DFT results

At the r2SCAN level, a vacancy of Ni in amorphous Ni50Ta50 (mean over sites) (remark: not checked against measurements; a learned potential made the glass; only 2 sites gave a value; sites were chosen for an easy hop of the host's atom) shows a barrier for a neighbouring Ni atom to hop in of 1.53 eV.